Ti₆GeSi₂ in P31m, Mn dopant on a Ti site (11-fold site), on 1 of 18 sublattice sites
functional: r²SCAN+rVV10
N(E) within ~0.4 eV of EF: 0.636 states/eV per atom
DOS spin polarization near EF: 10.25 %
net magnetic moment of the simulation cell (spin only): 1.871 Bohr magnetons
maximum local spin moment: 3.566 Bohr magnetons